Computed values

RbFeTi2O6 (Cmcm) by r2SCAN → maximum local moment m_max 3.78 μB, Js 0.00 T, ferromagnetic stabilization energy relative to the lowest competing magnetic order -137 meV per magnetic atom
Ba4Fe6O13 (I-43m) by r2SCAN+U → maximum local moment m_max 3.69 μB, Js 0.00 T, ferromagnetic stabilization energy relative to the lowest competing magnetic order -314 meV per magnetic atom
Fe2ZrF10 (iron zirconium fluoride) (P-6m2) by r2SCAN → maximum local moment m_max 4.02 μB, Js 0.00 T, ferromagnetic stabilization energy relative to the lowest competing magnetic order -120 meV per magnetic atom
Sr2NbMoO6 (strontium niobium molybdenum oxide) (I4/m) by r2SCAN+rVV10 → maximum local moment m_max 1.36 μB, Js 0.00 T